DFT results

r²SCAN predicts that SrCd5Se6 (space group C2/m) has a ρ of 6.411 g/cm³, a nearest-neighbor distance averaged over all atoms of 2.791 Å, a lattice parameter along the a axis of 7.083 Å, a lattice constant b of 12.29 Å, a unit-cell edge length c of 7.079 Å and a conventional unit cell angle β of 109.2 degrees.

GGA-PBEsol gives BaCa3P4As4 (space group Cm, No. 8) a ρ of 4.203 g/cm³, a nearest-neighbor distance averaged over all atoms of 2.574 Å, a lattice parameter along the a axis of 9.203 Å, a lattice constant b of 7.393 Å, a unit-cell edge length c of 8.382 Å and a conventional unit cell angle β of 109.3 degrees.

HSE06 gives elpasolite Cs2KInF6 (space group Fm-3m, No. 225) a ρ of 4.334 g/cm³, a nearest-neighbor distance averaged over all atoms of 2.384 Å, a lattice parameter along the a axis of 9.352 Å and a ⟨d⟩ from the K site to its 6 NNs of 2.588 Å.

r²SCAN gives Ba4MnZn3Ge4 (space group I-42m) a ρ of 5.690 g/cm³, a nearest-neighbor distance averaged over all atoms of 2.901 Å, a lattice parameter along the a axis of 6.404 Å, a unit-cell edge length c of 15.52 Å and a ⟨d⟩ from the Mn site to its 4 NNs of 2.680 Å.

r²SCAN predicts that Zr3CuPtNiAl3 (space group P-6, No. 174) has a ρ of 7.428 g/cm³, a nearest-neighbor distance averaged over all atoms of 2.605 Å, a lattice parameter along the a axis of 6.665 Å, a unit-cell edge length c of 3.904 Å and a ⟨d⟩ from the Cu site to its 9 NNs of 2.720 Å.

HSE06 predicts that CsRb2MnO4 (space group I-4, No. 82) has a ρ of 3.736 g/cm³, a nearest-neighbor distance averaged over all atoms of 2.124 Å, a lattice parameter along the a axis of 5.852 Å, a unit-cell edge length c of 10.97 Å and a ⟨d⟩ from the Mn site to its 4 NNs of 1.687 Å.

r²SCAN gives K2NaVO8 (space group I-42m, No. 121) a ρ of 2.944 g/cm³, a nearest-neighbor distance averaged over all atoms of 1.772 Å, a lattice parameter along the a axis of 6.608 Å, a unit-cell edge length c of 7.235 Å, an average distance d_avg from K to the 4 nearest atoms of 2.612 Å and an average distance d_avg from Na to the 4 nearest atoms of 2.529 Å.

HSE06 predicts that CsRbLiRhBr6 (space group P3m1, No. 156) has a ρ of 4.153 g/cm³, a nearest-neighbor distance averaged over all atoms of 2.754 Å, a lattice parameter along the a axis of 7.562 Å, a unit-cell edge length c of 6.520 Å, an average distance d_avg from Rb to the 9 nearest atoms of 3.724 Å and an average distance d_avg from Cs to the 9 nearest atoms of 3.792 Å.

HSE06 gives AuTaO3 (space group R-3c, No. 167) a ρ of 11.63 g/cm³, a nearest-neighbor distance averaged over all atoms of 2.076 Å, a lattice parameter along the a axis of 5.478 Å, a unit-cell edge length c of 14.04 Å and a ⟨d⟩ from the Au site to its 3 NNs of 2.388 Å.

r²SCAN gives AgHg2AlO4 (space group I-42m, No. 121) a ρ of 8.313 g/cm³, a nearest-neighbor distance averaged over all atoms of 1.968 Å, a lattice parameter along the a axis of 5.186 Å, a unit-cell edge length c of 8.914 Å and a ⟨d⟩ from the Hg site to its 4 NNs of 2.252 Å.

GGA-PBEsol gives Sc5FeS6 (space group P-31m) (remark: not the ground state) a ρ of 3.908 g/cm³, a nearest-neighbor distance averaged over all atoms of 2.540 Å, a lattice parameter along the a axis of 6.073 Å, a unit-cell edge length c of 6.291 Å and a ⟨d⟩ from the S site to its 6 NNs of 2.564 Å.

r²SCAN predicts that BaCuGa2 (space group R-3m, No. 166) has a ρ of 5.939 g/cm³, a nearest-neighbor distance averaged over all atoms of 2.757 Å, a lattice parameter along the a axis of 4.241 Å, a unit-cell edge length c of 18.33 Å and a ⟨d⟩ from the Cu site to its 6 NNs of 2.527 Å.

r²SCAN gives Ga2Al2PSb3 (space group Fmm2, No. 42) a ρ of 4.588 g/cm³, a nearest-neighbor distance averaged over all atoms of 2.497 Å, a lattice parameter along the a axis of 8.461 Å, a lattice constant b of 8.462 Å, a unit-cell edge length c of 11.93 Å and an average distance d_avg from Sb to the 4 nearest atoms of 2.654 Å.

HSE06 predicts that KLiSeO4 (space group F-43m) has a ρ of 2.407 g/cm³, a nearest-neighbor distance averaged over all atoms of 1.909 Å, a lattice parameter along the a axis of 8.049 Å and a ⟨d⟩ from the K site to its 16 NNs of 3.390 Å.

HSE06 predicts that CsRbKAt3 (space group C2/m) has a ρ of 4.394 g/cm³, a nearest-neighbor distance averaged over all atoms of 3.771 Å, a lattice parameter along the a axis of 28.16 Å, a lattice constant b of 5.399 Å, a unit-cell edge length c of 9.355 Å and a conventional unit cell angle β of 109.4 degrees.

r²SCAN predicts that Nb3CrC4 (space group Pm-3m, No. 221) has a ρ of 7.236 g/cm³, a nearest-neighbor distance averaged over all atoms of 2.215 Å, a lattice parameter along the a axis of 4.430 Å, an average distance d_avg from Nb to the 6 nearest atoms of 2.215 Å and an average distance d_avg from Cr to the 6 nearest atoms of 2.215 Å.